DFT results

1. H$_{2}$* dissociation to 2 H* on Ir(111) pre-covered with 7.8 Cl atoms/nm², cell cross-section 1.03 nm^2: optB88-vdW//rev-vdW-DF2 (remark: the same calculation in rev-vdW-DF2 missed its lab check on clean surfaces' barriers; the search may have missed a lower arrangement of the layer; no saddle was found on the path) energy of the proposed path's top above the adsorbed reactant 0.18 eV, energy of the proposed path's top above the separately adsorbed products 0.35 eV, energy of the proposed path's top relative to the gas-phase reactant 0.03 eV
2. the reaction AlH(CH3)2* → Al(CH3)2* + H* on Al/Ir-terminated IrAl(110) precovered with 2.9 PF3 per nm², 1.02 nm² cell: rev-vdW-DF2 (remark: this method missed its lab check on clean surfaces' barriers; a bond is so stretched that an adsorbate may be little more than its pieces; no saddle, as the path falls straight to the products) energy of the proposed path's top above the adsorbed reactant 0.16 eV, energy of the proposed path's top above the separately adsorbed products 0.40 eV
3. the reaction ScCp3* → Sc(cyclo[CCHCHCHCH])Cp2* + H* on Al/Sc-terminated Al3Sc(111) precovered with 10.3 Sc per nm², 2.03 nm² cell: optB88-vdW//rev-vdW-DF2 (remark: the same calculation in rev-vdW-DF2 missed its lab check on clean surfaces' barriers; an adsorbed state may be short-lived; it may split as it lands; the barrier may be far too high, as the top wasn't joined to the reactant; no saddle, as the path falls straight to the products; further bonds break past the saddle) energy of the proposed path's top above the adsorbed reactant 0.41 eV
4. the reaction H2* → 2 H* on Rh(211) precovered with 2.2 (MeCp) per nm², 1.78 nm² cell: optB88-vdW//rev-vdW-DF2 (remark: the same calculation in rev-vdW-DF2 missed its lab check on clean surfaces' barriers; an adsorbed state may be short-lived; it may split as it lands; no saddle, as the path falls straight to the products) energy of the proposed path's top above the adsorbed reactant 0.08 eV
5. dissociation of adsorbed SiBrI to adsorbed SiBr and I on Sc/Si-terminated ScSi(010) (unit cell with c < a < b): r2SCAN+rVV10//rev-vdW-DF2 (remark: the same calculation in rev-vdW-DF2 missed its lab check; no saddle was found on the path; further bonds break past the saddle) energy of the proposed path's top above the adsorbed reactant 0.20 eV
6. bond-breaking step N$_{2}$O* → N$_{2}$* + oxygen adatom on molybdenum (110) with a preadsorbed CH$_{2}$CHCHCH$_{2}$ density of 1.8 nm⁻², cell cross-section 1.12 nm^2: r2SCAN+rVV10//rev-vdW-DF2 (remark: the same calculation in rev-vdW-DF2 missed its lab check on clean surfaces' barriers; the layer rearranges into a higher form than its reference, and a lower one may exist; an adsorbed state may be short-lived; it may split as it lands; the layer has a lower arrangement that the search missed; no saddle, as the path falls straight to the products; the top lies below the separated reactants or products) energy of the proposed path's top above the adsorbed reactant -0.10 eV
7. the reaction SiClI* → SiCl* + I* on Mo/Si-terminated tetragonal MoSi2(110): rev-vdW-DF2 (remark: this method missed its lab check; no saddle, as the path falls straight to the products) energy of the proposed path's top above the adsorbed reactant 0.14 eV
8. splitting of surface-bound HCOOH into surface-bound COOH and H on the ruthenium (10$\bar{1}$5) surface already carrying 1.8 cyclopentadienyl ligands per square nanometer, cell cross-section 1.69 nm^2: RPBE//rev-vdW-DF2 (remark: no saddle, as the path falls straight to the products) energy of the proposed path's top above the adsorbed reactant 0.02 eV, energy of the proposed path's top above the separately adsorbed products 0.64 eV